DFT results

Compound; Symmetry; System; Theory; Result
SrAu2O4; I41/a; temperature: 300, mass of: Sr, mass: 300.0; Boltzmann equation in r2SCAN, with Sr's mass set to 300; "directionally averaged κL at room temperature from the r2SCAN phonon BTE with one element's mass altered 10.18 W/m-K; lattice thermal conductivity along the most conductive direction at room temperature (BTE, r2SCAN, atomic mass of one element changed) 11.57 W/m-K; smallest principal component of the lattice thermal conductivity tensor at room temperature from the Boltzmann transport equation with r²SCAN and a modified mass for one element 9.48 W/m-K; ratio of κph along the most conductive direction to that along the least conductive at room temperature with one element assigned a different mass (Boltzmann transport, r²SCAN meta-GGA) 1.22; direction-averaged κL at room temperature without isotope scattering (r2SCAN phonon BTE, modified atomic mass for one element) 10.24 W/m-K; r²SCAN BTE mode-averaged phonon linewidth normalized by frequency at room temperature with mass substitution on one element 0.82 %"
Zn8Se7S; F-43m; -; r2SCAN with the gap of HSE06, with independent particles; n_max at 1550 nm 2.46